First-principles data

Task: estimate the MP2 (PySCF, basis: jun-cc-pV(Q+d)Z) result for the insertion of InCl into the H3Si–SiH3 bond.
Answer: singlet–triplet separation of the inserting reagent 347.29 kJ/mol

Q: What does DFT-r2SCAN give for the Ru (10-11) grain boundary with substitutional O at the tight site?
A: The per-defect segregation energy is -1.46 eV, the EGB is -1.20 J/m^2 and the excess volume is 0.660 angstrom.

Task: estimate the PET-MAD (a learned potential) result for Si migration along the CH2–Si⁴⁺–O path (CH2 substituting for O) at the Si(001)/SiO2 interface (model B, around site 19, Si–O–Si angles 145° and 144°).
Answer: total-energy change for the migration step 1.93 eV

Task: estimate the r²SCAN (CP2K, on a learned potential's structure, mesh ang: 28, transmission mesh ang: 130) result for a Σ9(221) grain boundary in Mo with S in hole 1.
Answer: resistance-area product 1.062 fΩ m²

Task: estimate the the mean of r²SCAN and BEEF-vdW result for oxygen on a -2.5% strained rhodium (111) surface with a layer of iridium just beneath the top atomic layer.
Answer: O chemisorption energy at 1/4 ML -1.93 eV, adsorption energy of oxygen on increasing the coverage from 1/4 to 1/2 ML -1.40 eV, adsorption energy E_ads of the O added between 1/2 and 1 ML -0.11 eV, work function at 1/4 ML relative to the clean surface 0.71 eV, O–surface stretching frequency at 1/4 ML 505 cm^-1 and layer inversion energy for the two outermost layers under adsorbed oxygen 0.20 eV/atom

Q: What does the mean of r²SCAN and BEEF-vdW give for oxygen on a monolayer of Re on Ru(0001)?
A: The O chemisorption energy at 1/4 ML is -3.36 eV and the layer inversion energy for the two outermost layers under adsorbed oxygen is 0.085 eV/atom.

Q: What does a tunnelling model on HSE06+SOC give for S for Si in the film (site 1, with 3 Ge and 1 Si as neighbours) at a contact of amorphous Ti0.50(Si,Ge)0.50 on Si0.5Ge0.5, wide sample 6?
A: The log10(ρc [Ω·cm²]) is -8.84.

Q: What does LDA (VASP, on a learned potential's structure, mesh ang: 32) give for a (10-11) grain boundary in Ru with P in hole 2?
A: The per-defect segregation energy is 0.33 eV and the EGB is 1.06 J/m^2.

Task: estimate the DFT-r2SCAN result for As substituting for Si on the film side of the a-Ti0.50(Si,Ge)0.50/Si0.5Ge0.5 contact (site 2, coordinated to 1 Ti, 2 Ge and 2 Si, sample 15).
Answer: dopant-induced volume change ΔV 2.92 Å3, energy retained once the dopant has been removed 0.00053 eV and magnitude of the residual volume change after removing the dopant 0.53 Å3

Task: estimate the RPA (VASP, free layers: 2, k points: 12, layers: 4) result for the monolayer W/Os(0001) surface with adsorbed oxygen.
Answer: O chemisorption energy at 1/4 ML -4.21 eV

Q: What does r²SCAN (VASP, on a learned potential's structure, mesh: 2) give for the Sb hop in model C, entry 30 (thick Si(001)/SiO2 interface, path Si(0)-Si(+2)-O, r(Si-Si) = 2.33 Å, θ(Si-O-Si) = 141°)?
A: The defect formation energy E_form, taking the atom in crystalline silicon as the reference is 3.52 eV.

Task: estimate the r²SCAN (VASP, free layers: 2, k points: 12, layers: 4) result for oxygen on a monolayer of Ru on Ir(111) at +4% strain.
Answer: O chemisorption energy at 1/4 ML -3.35 eV and adsorption energy of oxygen on increasing the coverage from 1/4 to 1/2 ML -2.63 eV

Task: estimate the a tunnelling model on HSE06+SOC result for Sn in a void on the film side of the a-Mo0.33Si0.67/Si interface (sample 3, site 1, neighbors: 7 Si).
Answer: log10(ρc [Ω·cm²]) -8.70

Q: What does the mean of r²SCAN and BEEF-vdW give for oxygen on a monolayer of Re on Os on Pd(111) at +3% strain?
A: The O chemisorption energy at 1/4 ML is -3.74 eV, the work function at 1/4 ML relative to the clean surface is -0.06 eV and the layer inversion energy for the two outermost layers under adsorbed oxygen is 0.30 eV/atom.

Q: What does r²SCAN (our DFT code, four layers) give for oxygen on a monolayer of Y on Sc on Y(0001) at -2% strain?
A: The O chemisorption energy at 1/4 ML is -6.48 eV.

Task: estimate the the mean of r²SCAN and BEEF-vdW result for oxygen on a monolayer of Co on Ni(111) at +2% strain.
Answer: O chemisorption energy at 1/4 ML -2.76 eV, adsorption energy of oxygen on increasing the coverage from 1/4 to 1/2 ML -1.78 eV, adsorption energy E_ads of the O added between 1/2 and 1 ML -1.22 eV, work function at 1/4 ML relative to the clean surface 0.50 eV, O–surface stretching frequency at 1/4 ML 470 cm^-1 and layer inversion energy for the two outermost layers under adsorbed oxygen 0.054 eV/atom

Q: What does r²SCAN (our DFT code, four layers) give for atomic oxygen on the Zr(0001) surface?
A: The O chemisorption energy at 1/4 ML is -6.30 eV.

Task: estimate the r²SCAN (VASP, relaxed, force limit: 0.015) result for interfacial O hopping in -1.5%-strained Si(111)/SiO2 (model E, charge state +1, path Si⁰-Si¹⁺-O, entry 21: r(Si-Si) = 2.38 Å, θ(Si-O-Si) = 127°).
Answer: total-energy change for the migration step 5.32 eV

Task: estimate the HSE06 (CP2K, on relaxed structures, mesh: 1) result for the Na diffusion step along O-Si⁴⁺-O in a-SiO2 (model A, site 40, θ(Si-O-Si) = 128°, 128°).
Answer: activation energy for migration 0.76 eV

Q: What does r²SCAN (VASP, relaxed) give for In for Si in the film (site 1, with 4 Ti and 3 Si as neighbours) at a contact of amorphous Ti0.50Si0.50 on Si, sample 3?
A: The segregation energy E_seg from the bulk is -0.72 eV, the change in electron barrier height (ΔΦB,n) is 0.066 eV and the dopant-induced volume change ΔV is 7.24 Å3.

Task: estimate the PET-MAD (a learned potential) result for a Σ = 5 (310) coincidence-site-lattice boundary in Mo with O occupying interstitial void 1 in a 2-fold cell.
Answer: per-defect segregation energy -1.98 eV, EGB 0.63 J/m^2 and excess volume 0.299 angstrom

Task: estimate the CCSD(T) at the basis limit result for the insertion of CF2 into the H3Si–F bond.
Answer: ΔE‡ for insertion 79.91 kJ/mol and energy change of the reaction -71.22 kJ/mol

Task: estimate the r²SCAN (VASP, four layers) result for oxygen on Os(0001).
Answer: adsorption energy E_ads of the O added between 1/2 and 1 ML -1.55 eV

Task: estimate the r²SCAN (VASP) result for an O adlayer on a monolayer Re film on Pt(111) under an imposed strain of -3%.
Answer: O chemisorption energy at 1/4 ML -3.25 eV, adsorption energy of oxygen on increasing the coverage from 1/4 to 1/2 ML -3.22 eV and adsorption energy E_ads of the O added between 1/2 and 1 ML -2.92 eV

Q: What does PET-MAD (a learned potential) give for a Σ11(332) GB in Rh with interstitial C at site 1?
A: The per-defect segregation energy is -0.21 eV and the excess volume is 0.283 angstrom.

Task: estimate the r²SCAN (CP2K, on a learned potential's structure, mesh ang: 28, transmission mesh ang: 130) result for a Σ11(113) GB in Cu with interstitial S at site 2.
Answer: resistance-area product 1.107 fΩ m²

Task: estimate the ωB97M-V (PySCF) result for the insertion of SiH2 into the H3Si–OH bond.
Answer: binding energy Eb of the complex 62.57 kJ/mol

Q: What does kinetic Monte Carlo on the mean of r²SCAN and BEEF-vdW give for oxygen on the Pt(111)-supported Pd monolayer following 1000 L O2 exposure at 250 K (remark: a saddle wasn't confirmed)?
A: The Θ(O) is 0.18 ML.

Task: estimate the r²SCAN (our DFT code, free layers: 2, k points: 12, layers: 4) result for the O2/Co(0001) system without coadsorbates.
Answer: Ea for O2 dissociation 0.00 eV, adsorption energy of dissociatively adsorbed O2 -5.20 eV and work function before O2 adsorption 5.03 eV

Q: What does DFT-r2SCAN give for the phosphorus impurity occupying germanium site 3 in plane 4, surrounded by 1 Ge and 3 Si, at an amorphous Ti0.50(Si,Ge)0.50 contact on Si0.5Ge0.5 (sample 6)?
A: The dopant-induced volume change ΔV is -3.02 Å3, the energy retained once the dopant has been removed is 0.0016 eV and the magnitude of the residual volume change after removing the dopant is 0.23 Å3.

Q: What does DFT-r2SCAN give for P for Si in the film (site 11, with 8 Ti and 1 Si as neighbours) at a contact of amorphous Ti0.50Si0.50 on Si, sample 14?
A: The dopant-induced volume change ΔV is -1.52 Å3, the energy retained once the dopant has been removed is -0.00031 eV and the magnitude of the residual volume change after removing the dopant is 0.041 Å3.

Q: What does r²SCAN (our DFT code, on VASP's structure, k points: 4) give for Si-site As at the junction of amorphous Co0.50Si0.50 with Si (sample no. 1, layer 2, site no. 2, local environment: 1 Co, 4 Si)?
A: The segregation energy E_seg from the bulk is -0.65 eV and the change in electron barrier height (ΔΦB,n) is -0.140 eV.